DFT results

formula & space group & case & functional & remark & result \\
\hline
(010) HfMoSi surface & Pnma, no. 62 & 6.9 Å thick film & PET-OMat-S (machine-learned potential) & - & surface energy 2.6 J/m² \\
Ga2AlP2As & P3m1, no. 156 & - & r²SCAN & - & computed widest gap near the Fermi level 1.878 eV; computed gap between filled and empty levels 1.878 eV \\
(010) In2GaAl3P3As3 surface & Cm, no. 8 & 6.1 Å thick film & r²SCAN & - & ionization potential 5.5 eV \\
Al2NP & R3m & (11-20) surface, 5.2 Å film & GGA-PBEsol & doubtful: it includes the strain energy of another functional's geometry & surface energy 1.0 J/m² \\
MgZnSi2O6 & R3, no. 146 & - & GGA-PBE & doubtful & hole mass (harmonic mean over directions) 2.394 m_e \\
(111) Pd3Li surface & Pm-3m, no. 221 & 4.5 Å thick film & r²SCAN & - & work function 4.7 eV \\
GdYSb2 & R-3m, no. 166 & neutral Gd on the Y site, relative to the pure elements, supercell of 28 atoms & PET-OMat-S (machine-learned potential) & - & defect formation energy 0.0 eV \\
Ni2AuSn & Fm-3m, no. 225 & - & PET-OMat-S (machine-learned potential) & without LO-TO splitting & top optical phonon 188 cm⁻¹ \\